{"compound": "Fe2Co3Ni3", "space_group": "P-1", "system": "Pt_Fe defect, site fraction 1/8", "method": "r²SCAN", "near-Fermi-level density of states (DOS, window half-width ≈ 0.4 eV) [states/eV per atom]": 0.884, "spin polarization near E_F [%]": -70.10, "total spin magnetic moment of the cell [μB]": 49.59, "largest local spin magnetic moment μ_spin [μB]": 2.809}